DFT results

[rev-vdW-DF2] atomic O adsorbed on Ru(0001) precovered with 2.9 C2H5 per nm², 1.02 nm² cell (remark: the search may have missed a lower arrangement of the layer): nearest surface Ru distance from adsorbate O = 1.99 Å